First-principles data

HSE06 ΔSCF on r2SCAN geometries predicts that a defect pair of Sc at the Ga position and B at the Ga position in gallium mononitride (charge 0, atom: Sc with 4 N at 2.05 to 2.10 Å, part of the defect) (remark: such values missed their lab check, which had only other elements) has a ΔE<sub>B</sub>(Sc 2p) relative to Sc_Ga (q = 0) of 0.12 eV.